Relaxed structures from a DFT study of these cases:
- solid Cr(C9H10S)(CO)3 (C9H10S has SMILES CC1SCc2ccccc21); molecular crystal
- gaseous Cr(C9H10S)(CO)3 (C9H10S has SMILES CC1SCc2ccccc21)

They can include metastable forms, forms that only their symmetry keeps from distorting, and reference structures, such as a clean host or a free molecule. Many lattices were held, and may come from another functional.

The crystal (Cr(C9H10S)(CO)3), relaxed in rev-vdW-DF2 with the lattice free:
{"group": "P2_1", "cell": {"a": 6.538, "b": 8.798, "c": 10.174, "beta": 93.77}, "sites": [["C", "2a", 0.0991, 0.3, 0.4014], ["C", "2a", 0.1106, 0.0455, 0.2898], ["C", "2a", 0.1609, 0.2981, 0.1605], ["C", "2a", 0.2134, 0.0029, 0.9447], ["C", "2a", 0.2533, 0.862, 0.8676], ["C", "2a", 0.2594, 0.7116, 0.9193], ["C", "2a", 0.279, 0.0529, 0.6921], ["C", "2a", 0.2872, 0.8886, 0.7339], ["C", "2a", 0.3009, 0.5891, 0.8357], ["C", "2a", 0.3293, 0.7647, 0.6502], ["C", "2a", 0.3381, 0.6158, 0.7014], ["C", "2a", 0.4944, 0.1173, 0.6794], ["Cr", "2a", 0.0376, 0.7193, 0.7429], ["H", "2a", 0.0885, 0.9892, 0.0111], ["H", "2a", 0.185, 0.0673, 0.599], ["H", "2a", 0.2264, 0.6912, 0.0219], ["H", "2a", 0.2978, 0.4724, 0.8725], ["H", "2a", 0.3485, 0.7847, 0.5457], ["H", "2a", 0.353, 0.0358, 0.0051], ["H", "2a", 0.3628, 0.5199, 0.6368], ["H", "2a", 0.4105, 0.6043, 0.2279], ["H", "2a", 0.4283, 0.5562, 0.3981], ["H", "2a", 0.4861, 0.2385, 0.6542], ["O", "2a", 0.1893, 0.3535, 0.4941], ["O", "2a", 0.2099, 0.9364, 0.314], ["O", "2a", 0.2816, 0.3568, 0.0963], ["S", "2a", 0.1418, 0.1486, 0.8216]]}

A free molecule (12 C, 1 Cr, 10 H, 3 O and 1 S atoms), relaxed in rev-vdW-DF2:
27
pbc="F F F"
H -1.342 3.257 -0.512
H -2.084 2.164 -1.715
H -0.906 3.396 -2.237
H -1.617 -0.77 -2.59
H -0.084 -1.677 -2.454
H 0.917 2.224 -0.973
H -1.345 -2.173 2.338
H -0.754 0.107 3.199
H -1.267 -2.65 -0.116
H -0.087 1.917 1.606
O 3.241 1.009 0.526
O 2.247 -2.807 -0.913
O 2.212 -2.052 3.276
C 2.336 0.282 0.675
C 1.735 -2.036 -0.196
C 1.701 -1.573 2.339
S 0.356 0.685 -2.73
C -1.156 2.686 -1.437
C -0.606 -0.758 -2.148
C -0.011 1.688 -1.23
C -1.105 -1.375 1.636
C -0.77 -0.08 2.125
C -1.06 -1.645 0.253
C -0.392 0.94 1.228
C -0.689 -0.612 -0.656
C -0.356 0.672 -0.172
Cr 0.886 -0.819 0.877

A free molecule (12 C, 1 Cr, 10 H, 3 O and 1 S atoms), relaxed in rev-vdW-DF2:
27
pbc="F F F"
H -1.901 -0.799 -2.903
H -2.283 -2.012 -1.649
H -1.325 -2.479 -3.077
H -1.157 -2.689 1.157
H 0.504 -2.364 1.731
H 0.553 -0.99 -2.334
H -1.119 2.304 2.332
H -1.088 3.104 -0.045
H -0.696 -0.105 2.855
H -0.63 1.494 -1.905
O 2.892 0.841 -1.675
O 2.852 -0.595 2.269
O 2.222 3.547 1.534
C 2.144 0.917 -0.779
C 2.122 0.046 1.617
C 1.728 2.552 1.167
S 0.492 -2.714 -0.662
C -1.51 -1.672 -2.355
C -0.218 -2.155 0.928
C -0.219 -1.308 -1.614
C -0.972 1.59 1.522
C -0.955 2.044 0.172
C -0.733 0.232 1.818
C -0.695 1.137 -0.876
C -0.483 -0.687 0.758
C -0.463 -0.238 -0.581
Cr 0.936 0.998 0.596
